Computed values

r²SCAN run on CrInScF6 (100) surface (space group C2), 5.8 Å film finished: ionization potential (IP) = 4.68 eV
r²SCAN run on SnPd5 (100) surface (space group C2/m), 12.4 Å film finished: surface formation energy = 1.60 J m⁻²